Calculated properties

* MnBi2Se4 (I4_1/amd): PBEsol+DMFT largest lasting moment of a d shell in the paramagnet 4.727 μB, largest instantaneous moment of a d shell 4.758 μB
* Cs4Fe2O5 (C2/c), Zn-for-Fe substitution, 1 in 8: GGA-PBEsol (remark: not the ground state) net spin moment of the cell 34 μB, largest spin moment on one atom 3.539 μB
* ZnHfN2(11-20) (R-3m), 8.3 Å film: GGA-PBEsol calculated band gap 1.23 eV
* YRh2Ga2 (P4/nmm): HISS calculated band gap 0.00 eV
* Mn3Sn(0001) (P6_3/mmc), 8.5 Å film: GGA-PBEsol density of states within about 0.2 eV of the Fermi level 1.149 states/eV per atom, spin polarisation near the Fermi level -2.56 %, largest spin moment on one atom 2.599 μB
* MnN (I4/mmm): v2-sregTM density of states within about 0.4 eV of the Fermi level 0.422 states/eV per atom, largest spin moment on one atom 3.119 μB [experiment: MnN (θ, tetragonally distorted rocksalt, I4/mmm): ordered moment 3.3 μB (for Mn, 298 K, neutron powder diffraction)]
* ScCr2Ga4(101) (I4/mmm), 11.8 Å film: r²SCAN (remark: doubtful: the cells may be in different spin or electronic states, so their differences needn't come from the stated change) net moment 0.33 μB per atom
* Sr5InAl8 (R-3m), neutral In-on-Sr antisite (18-fold site), 28-atom cell, from the pure elements: HSE06 (remark: doubtful: it includes the strain energy of another functional's geometry) defect formation energy 1.22 eV
* Cs2NaMnH6 (P-3m1): AM05 largest spin moment on one atom 1.983 μB
* Si5C3 (I-42m), neutral C vacancy (site 1 of 2), 40-atom cell: DD-RSH-CAM (remark: doubtful: the moment doesn't fit the electron count, so bands are partly filled on this k-mesh) calculated widest gap near the Fermi level 0.469 eV, calculated gap between filled and empty levels 0.000 eV, net spin moment of the cell 1.75 μB, largest spin moment on one atom 0.083 μB
* PdAu5In2 (Pbam), neutral Au vacancy (site 3 of 3), 32-atom cell: HSE06 density of states within about 0.4 eV of the Fermi level 0.281 states/eV per atom
* bcc elemental tantalum(001), 11.5 Å film: HSEsol (remark: doubtful: it includes the strain energy of another functional's geometry) surface energy 2.78 J/m² [experiment: Ta (Im-3m): mean surface energy 2.5 J/m² (solid at melting point)]